K3Lu3Se4S2 (#12) | CAM-B3LYP | V/N 27.7 A^3/atom
GaAl2BN4 (#82), at p = 2 GPa | r²SCAN | V/N 9.3 A^3/atom
RbAgSb2S4 (C2) | r²SCAN | V/N 30.7 A^3/atom
TiGeO4 (#119), biaxially strained by -3.6% in the (110) plane | r²SCAN | V/N 10.6 A^3/atom
CaAg2Se4 (I41/a) | BEEF-vdW (remark: doubtful: it relaxed to a cell whose proportions differ from the given one's by over 8%) | V/N 26.7 A^3/atom
PbZnSSe (#186), at p = 3 GPa | rVV10 | V/N 24.8 A^3/atom
K2Al2Se3S (P1) | r²SCAN | V/N 33.2 A^3/atom
Zr3Ti2Ag (#123) | EAM (force field) | V/N 20.3 A^3/atom
Rb2VI3F (Immm) | GGA-PBEsol | V/N 32.3 A^3/atom
WTiSiGe (Pmm2) | PET-OMAD-S (machine-learned potential) | V/N 14.9 A^3/atom
gamma-GeSi2N4, at p = 5 GPa | GGA-PBEsol | V/N 8.6 A^3/atom
Sr2Hf3O8 (#12), at p = 3 GPa | MACE-MPA-0 (machine-learned potential) | V/N 15.0 A^3/atom